DFT results

r²SCAN run on Zr6ON2 (space group Pnnm) finished: crystal density = 6.81 g/cc, cohesive energy (E_coh) = 6.75 eV atom⁻¹, density of states at the Fermi level = 0.319 per eV per atom
r²SCAN run on ScMnOs (space group Imma) finished: crystal density = 9.87 g/cc, cohesive energy (E_coh) = 5.49 eV atom⁻¹, density of states at the Fermi level = 0.60 per eV per atom
r²SCAN run on VRhAs (space group Pnma) finished: crystal density = 8.62 g/cc, E_hull (compound itself excluded from the hull) = -49 meV/atom, cohesive energy (E_coh) = 4.95 eV atom⁻¹
r2SCAN+rVV10 run on P4S3I2 (space group P-1) finished: crystal density = 3.02 g/cc, E_hull (compound itself excluded from the hull) = -9 meV/atom, cohesive energy (E_coh) = 3.08 eV atom⁻¹